## Si(OEt)4 adsorbed on bare Cu2O(111), undissociated, 0.81 molecules/nm²
rev-vdW-DF2//r²SCAN+rVV10 results
remark: not checked against measurements
adsorption energy (negative if bound): -1.74 eV

## MoO2Cl2 adsorbed on Si-terminated Mo3Si(110) precovered with 16.3 O per nm², 1.35 nm² cell
r²SCAN+rVV10//rev-vdW-DF2 results
remark: the same calculation in rev-vdW-DF2 missed its lab check on clean surfaces; the surface itself rearranges; the layer rearranges into a higher form than its reference, and a lower one may exist; an adsorbed state may be short-lived; it may split as it lands; the layer has a lower arrangement that the search missed; the search may have missed a lower arrangement of the layer; may include a further rebuilding of the surface
adsorption energy E_ads (negative = bound): -3.55 eV

## dimethylamine, (CH3)2NH, on the bare Cu (110) face, undissociated, 0.93 molecules/nm²
r²SCAN+rVV10 results
remark: this method missed its lab check
adsorption energy (negative if bound): -1.30 eV

## Rh(C2H4)2(acac) adsorbed on Rh(111) precovered with 7.6 CO per nm², 1.57 nm² cell, acac: acetylacetonate
rev-vdW-DF2 results
remark: this method missed its lab check on clean surfaces
adsorption energy E_ads (negative = bound): -1.78 eV

## N2 on Ru(0001) + 3.1 Me-amd/nm² precoverage, 1.59 nm² cell, Me-amd: N,N'-dimethylacetamidinate
RPBE//rev-vdW-DF2 results
remark: the same calculation in rev-vdW-DF2 missed its lab check on clean surfaces
adsorption energy E_ads (negative = bound): 0.13 eV

## Ni(CO)4_ad on the NiSi(111) facet terminated by both Ni and Si in the presence of 7.8 preadsorbed nickel atoms per nm², supercell area of 1.16 nm²
RPBE//rev-vdW-DF2 results
remark: the same calculation in rev-vdW-DF2 missed its lab check on clean surfaces; an adsorbed state may be short-lived; it may split as it lands
adsorption energy E_ads (negative = bound): -1.30 eV

## adsorbed WF6 on the Si-terminated tetragonal-phase WSi2(112) slab with a preadsorbed CH3 coverage of 4.8 nm⁻², supercell area of 1.24 nm²
r²SCAN+rVV10//rev-vdW-DF2 results
remark: the same calculation in rev-vdW-DF2 missed its lab check on clean surfaces
adsorption energy E_ads (negative = bound): -0.53 eV

## O2 adsorbed on GaN(10-10), with one F on each top Ga and one H on each top N, undissociated, 1.01 molecules/nm²
HSE06-D3//r²SCAN+rVV10 results
remark: not checked against measurements; at best metastable, as a reacted form is lower in r2SCAN+rVV10
adsorption energy (negative if bound): -0.15 eV

## SiH3Br adsorbate on a Mo/Si-terminated (110) slab of tetragonal MoSi2
r²SCAN+rVV10//rev-vdW-DF2 results
remark: the same calculation in rev-vdW-DF2 missed its lab check
adsorption energy E_ads (negative = bound): -1.80 eV
formation energy relative to SiH4(g), HBr(g) and H2(g): -2.58 eV

## WF6 adsorbed on AlN(0001) with OH on 3/4 of the top Al atoms and H2O on the remaining 1/4, undissociated, 1.00 molecules/nm²
ωB97M-V//r²SCAN+rVV10 results
remark: not checked against measurements; the slab has an unscreened polarization field; the surface is metastable, as it has a lower form; a bond of the surface opens
adsorption energy (negative if bound): -1.66 eV

## adsorbed Si2H6 on the mixed Ru/Si-terminated (110) surface of CsCl-type RuSi with a precoverage of 12.3 F atoms per nm², supercell area of 0.97 nm²
optB88-vdW//rev-vdW-DF2 results
remark: the same calculation in rev-vdW-DF2 missed its lab check on clean surfaces; the surface itself rearranges; the layer rearranges into a lower form than its reference; an adsorbed state may be short-lived; it may split as it lands; the layer has a lower arrangement that the search missed; may include a further rebuilding of the surface
adsorption energy E_ads (negative = bound): -0.59 eV

## Mo((CH3)3CN)2(N(CH3)2)2 adsorbed on Mo(321) precovered with 9.0 NH per nm², 1.67 nm² cell
rev-vdW-DF2 results
remark: this method missed its lab check on clean surfaces; the layer rearranges into a higher form than its reference, and a lower one may exist; it may split as it lands; the search may have missed a lower arrangement of the layer
adsorption energy E_ads (negative = bound): -2.07 eV